{"compound": "LiY7Ir16O48", "space_group": "P31m", "method": "HSE06 hybrid DFT", "calculated VBM–CBM gap [eV]": 0.76}
{"compound": "BiY3O7", "space_group": "#63", "method": "HSE06 hybrid DFT", "calculated VBM–CBM gap [eV]": 3.10}
{"compound": "PbHf4Zr3O16", "space_group": "P1", "method": "HSE06 hybrid DFT", "calculated VBM–CBM gap [eV]": 3.84}
{"compound": "ordered ZnTe0.25Se0.25S0.5", "space_group": "#82", "method": "r2SCAN meta-GGA", "calculated VBM–CBM gap [eV]": 2.01}